indium(III) phosphide (InP), In-on-P antisite, spin state with total moment 3 μB for defect charge +1 and 2 μB for defect charge 0
functional: DD-r2SCAN
ΔQ in the one-dimensional configuration coordinate diagram (+1/0): 3.09 amu^½ Å
ΔR_max between charge states +1 and 0: 0.12 Å

MgO [Fm-3m], vacancy of Mg, net spin 2 μB at charge 0 and 1 μB at charge -1
functional: HSE06
ΔQ in the one-dimensional configuration coordinate diagram (0/-1): 1.50 amu^½ Å
ΔR_max between charge states 0 and -1: 0.14 Å

ordered Hf0.5Zr0.5O2 [Pc, no. 7], complex formed by the O vacancy and the Zr vacancy, O position, neighbour shell 1 Hf + 2 Zr averaging 2.11 Å, spin moment 1 μB at q = +1, 0 μB at q = 0, metastable at q = +1
functional: r2SCAN
ΔQ in the one-dimensional configuration coordinate diagram (+1/0): 2.79 amu^½ Å
ΔR_max between charge states +1 and 0: 0.15 Å

β-Si3N4 [P63/m], C on N's site next to interstitial H, on the N site with 3 Si neighbours at a mean 1.73 Å, net spin 0 μB at charge +2 and 1 μB at charge +1, in a metastable form at charge +1
functional: HSE06
remark: one charge is never the lowest (negative U); the pair isn't bound at some charges
ΔQ in the one-dimensional configuration coordinate diagram (+2/+1): 3.35 amu^½ Å
ΔR_max between charge states +2 and +1: 0.61 Å